DFT results

r2SCAN+rVV10 with HSE06 band edges run on PdCu₃(110) (Pm3̄m)/CdTe(110) (F4̄3m) (remark: this method failed a lab check: a barrier's change between two metals on one substrate) finished: φ_Bn = 0.231 eV, φ_Bp = 1.06 eV
r2SCAN+rVV10 with HSE06 band edges run on Ta₂Si(112) (I4/mcm)/CdSe(111)A (F4̄3m) (remark: this method failed a lab check: a barrier's change between two metals on one substrate) finished: φ_Bn = -0.0397 eV, φ_Bp = 1.43 eV